formula & case & method & remark & bulk energy of the parent phase with respect to monoclinic P21/c bulk [meV per cation] \\
\hline
Pbcn ZrO2 (001) slab in vacuum (4 cation layers) & indices based on a 5.0 × 5.6 × 5.2 Å unit cell, bare surfaces & LDA on r2SCAN+rVV10 geometries & not checked against measurements & 198.1 \\
vacuum-separated Hf0.5Zr0.5O2 (111) slab containing 5 cation planes and constructed from the non-centrosymmetric orthorhombic structure (space group Pca2_1) & polar c axis, layer-by-layer Hf/Zr ordering, 3 adsorbed NH3 per face per 45 Å² surface unit cell & r2SCAN on r2SCAN+rVV10 geometries & not checked against measurements & 54.6 \\